Computed values

trigonal GaAlAsSb (11-20) in P3m1, 8.5 Å film; PBE; IP 5.08 eV
zinc-blende CdO (110), 10.8 Å film; HSE06+D3(BJ); IP 6.54 eV
rock-salt TlBr (110) in Fm-3m, 18.6 Å film; HSE06@PBE; IP 5.69 eV
rhombohedral Al5PAs3Sb (11-20) in R3m, 8.1 Å film; PBE; IP 5.23 eV